Simulation summary

crystal, space group, system, method, result
α-Al2O3, R-3c, "C on Al's site, net spin 1 μB at charge +2 and 0 μB at charge +1", DD-r2SCAN, transition level above valence band (+2/+1) 1.69 eV; transition level below conduction band (+2/+1) 8.46 eV
ligand redistribution SiF₄(g) + TiCl₄(g) → SiClF₃(g) + TiCl₃F(g), -, -, ωB97X-D3(BJ), Si-Cl distance (new bond in the first product) 2.00 Å; Si-Cl Mayer bond order (new bond in the first product) 1.28; Hirshfeld charge on the Si in the first product 0.59 e; Ti-F distance (new bond in the second product) 1.73 Å; Ti-F Mayer bond order (new bond in the second product) 1.03; Hirshfeld charge on the Ti in the second product 0.52 e